DFT results

WC run on chalcopyrite MgSiAs2, (110) slab, film thickness 10.5 Å (remark: doubtful: it includes the strain energy of another functional's geometry) finished: surface energy = 0.7 J/m2
rSCAN run on rock salt AlAs finished: calculated energy band gap = 0.0 eV [observed: AlAs (F-43m): band gap = 2.15 eV (300 K)]
r2SCAN run on Rb2Al2As2O7 (space group #44) finished: V/N = 18 A^3/atom
PBEsol run on Cs2LiGaHF5 (space group #8) finished: incompressibility = 24 GPa